DFT results

According to WC, ordered Zn₀.₅Cd₀.₂₅Hg₀.₂₅S in P-42m (remark: doubtful: it includes the strain energy of another functional's geometry) has a mixing enthalpy with respect to P-43m Cd₃HgS₄ and P-43m Zn₃HgS₄ of 5.076 meV per atom.